Calculations on diffusion of S within the plane of the Σ3 (111)/[11̄0] symmetric tilt GB of FCC Cu with RPBE (remark: the same calculation in r2SCAN missed its lab check) yield an activation energy including any defect formation (along [1-10]) of 1.27 eV, an activation energy including any defect formation (along [11-2]) of 1.27 eV, an activation energy in the easiest direction minus the bulk's of -0.01 eV and an activation energy in the easiest direction minus the bulk's, plus the segregation energy of -0.02 eV.

With RPBE, we obtain for diffusion of H along the Σ9 (221)[11̄0] symmetric tilt grain boundary of fcc Rh (remark: the same calculation in r2SCAN missed its lab check) an activation energy including any defect formation (along [1-10]) of 0.09 eV, an activation energy including any defect formation (along [11-4]) of 0.50 eV, an activation energy in the easiest direction minus the bulk's of -0.29 eV and an activation energy in the easiest direction minus the bulk's, plus the segregation energy of -0.56 eV.